Simulation summary

YFePt6 (space group P4/mmm) by DFT-r2SCAN → interband ε_2 at 0.5 eV 36, interband ε_2 at 0.75 eV 42, interband ε_2 at 1 eV 41, interband ε_2 at 1.25 eV 38, interband ε_2 at 1.5 eV 40, interband ε_2 at 2 eV 33
Ba3In2Si3 (space group Cmcm) by DFT-r2SCAN → interband ε_2 at 0.5 eV 17, interband ε_2 at 0.75 eV 12, interband ε_2 at 1 eV 14, interband ε_2 at 1.25 eV 14, interband ε_2 at 1.5 eV 14, interband ε_2 at 2 eV 20
CaLaNiAu (space group Amm2) by DFT-r2SCAN → interband ε_2 at 0.5 eV 57, interband ε_2 at 0.75 eV 42, interband ε_2 at 1 eV 29, interband ε_2 at 1.25 eV 23, interband ε_2 at 1.5 eV 20, interband ε_2 at 2 eV 15
parkerite-type Ni3Bi2Se2 by DFT-r2SCAN → interband ε_2 at 3 eV 13, interband ε_2 at 5 eV 7.8
YMoN2 (space group Pnma) by DFT-r2SCAN → interband ε_2 at 3 eV 14, interband ε_2 at 5 eV 8.0
CaZn10Ga2 (space group Fmmm) by DFT-r2SCAN → interband ε_2 at 3 eV 13, interband ε_2 at 5 eV 3.1
ScFe2RuC (space group P4/mmm) by DFT-r2SCAN → interband ε_2 at 3 eV 18, interband ε_2 at 5 eV 9.6
Zr3NiIr2Zn2Ga (space group Amm2) by DFT-r2SCAN → interband ε_2 at 3 eV 15, interband ε_2 at 5 eV 11
La3Cu2Ag4 (space group C2/m) by DFT-r2SCAN → interband ε_2 at 3 eV 6.6, interband ε_2 at 5 eV 4.0
YScHf2N4 (space group Imma) by DFT-r2SCAN → interband ε_2 at 3 eV 0.88, interband ε_2 at 5 eV 4.3
ordered In0.5Ga2.5Sn2 (space group P4/mmm) by DFT-r2SCAN → interband ε_2 at 0.5 eV 142, interband ε_2 at 0.75 eV 78, interband ε_2 at 1 eV 47, interband ε_2 at 1.25 eV 35, interband ε_2 at 1.5 eV 27, interband ε_2 at 2 eV 19
SrPtZn2 (space group R3m) by DFT-r2SCAN → interband ε_2 at 0.5 eV 63, interband ε_2 at 0.75 eV 37, interband ε_2 at 1 eV 33, interband ε_2 at 1.25 eV 19, interband ε_2 at 1.5 eV 14, interband ε_2 at 2 eV 7.8
La2InGa2 (space group P4/mbm) by DFT-r2SCAN → interband ε_2 at 3 eV 12, interband ε_2 at 5 eV 7.1
Ta4AlC2As (space group P-6m2) by DFT-r2SCAN → interband ε_2 at 0.5 eV 20, interband ε_2 at 0.75 eV 40, interband ε_2 at 1 eV 34, interband ε_2 at 1.25 eV 28, interband ε_2 at 1.5 eV 26, interband ε_2 at 2 eV 20
Hf6SnBi (space group Pm-3) by DFT-r2SCAN → interband ε_2 at 3 eV 14, interband ε_2 at 5 eV 10
Y3Zn2Al7 (space group R-3m) by DFT-r2SCAN → interband ε_2 at 0.5 eV 65, interband ε_2 at 0.75 eV 53, interband ε_2 at 1 eV 49, interband ε_2 at 1.25 eV 46, interband ε_2 at 1.5 eV 44, interband ε_2 at 2 eV 31
Zr2IrPdCu2Al2 (space group P-4m2) by DFT-r2SCAN → interband ε_2 at 3 eV 13, interband ε_2 at 5 eV 14
PtSbS (space group P2_13) by DFT-r2SCAN → interband ε_2 at 3 eV 12, interband ε_2 at 5 eV 11
tellurium (space group C2/m) by r2SCAN+rVV10 → interband ε_2 at 3 eV 2.3, interband ε_2 at 5 eV 1.1
Zr2Ag (space group I4/mmm) by DFT-r2SCAN → interband ε_2 at 3 eV 14, interband ε_2 at 5 eV 6.2
Sc2Nb3Ge3 (space group Amm2) by DFT-r2SCAN → interband ε_2 at 0.5 eV 45, interband ε_2 at 0.75 eV 32, interband ε_2 at 1 eV 37, interband ε_2 at 1.25 eV 31, interband ε_2 at 1.5 eV 26, interband ε_2 at 2 eV 21
CaRhBi2 (space group P4/nmm) by r2SCAN+rVV10 → interband ε_2 at 3 eV 7.3, interband ε_2 at 5 eV 7.0
MgPt5Au2 (space group I4/mmm) by DFT-r2SCAN → interband ε_2 at 3 eV 12, interband ε_2 at 5 eV 5.4
La6GaAl2 (space group Immm) by DFT-r2SCAN → interband ε_2 at 3 eV 8.9, interband ε_2 at 5 eV 4.8
ScFeNiAl (space group F-43m) by DFT-r2SCAN → interband ε_2 at 0.5 eV 98, interband ε_2 at 0.75 eV 53, interband ε_2 at 1 eV 41, interband ε_2 at 1.25 eV 30, interband ε_2 at 1.5 eV 24, interband ε_2 at 2 eV 15
CrFe6Ge (space group P4/mmm) by DFT-r2SCAN → interband ε_2 at 0.5 eV 53, interband ε_2 at 0.75 eV 39, interband ε_2 at 1 eV 37, interband ε_2 at 1.25 eV 31, interband ε_2 at 1.5 eV 36, interband ε_2 at 2 eV 35
Hf2ZnAs (space group P2_1/m) by DFT-r2SCAN → interband ε_2 at 0.5 eV 31, interband ε_2 at 0.75 eV 21, interband ε_2 at 1 eV 21, interband ε_2 at 1.25 eV 20, interband ε_2 at 1.5 eV 21, interband ε_2 at 2 eV 18
BaMgSb2 (space group I4/mmm) by r2SCAN+rVV10 → interband ε_2 at 0.5 eV 6.1, interband ε_2 at 0.75 eV 9.7, interband ε_2 at 1 eV 3.8, interband ε_2 at 1.25 eV 2.5, interband ε_2 at 1.5 eV 2.1, interband ε_2 at 2 eV 2.7
Sr3Ag7Ga2 (space group R-3m) by DFT-r2SCAN → interband ε_2 at 3 eV 3.6, interband ε_2 at 5 eV 4.2
Y3In2Al (space group P4/mmm) by DFT-r2SCAN → interband ε_2 at 3 eV 13, interband ε_2 at 5 eV 5.1
Mg5Rh6Te (space group Cmmm) by DFT-r2SCAN → interband ε_2 at 3 eV 10, interband ε_2 at 5 eV 7.4
Pd4AgAu4 (space group I4/mmm) by DFT-r2SCAN → interband ε_2 at 0.5 eV 33, interband ε_2 at 0.75 eV 29, interband ε_2 at 1 eV 28, interband ε_2 at 1.25 eV 26, interband ε_2 at 1.5 eV 23, interband ε_2 at 2 eV 16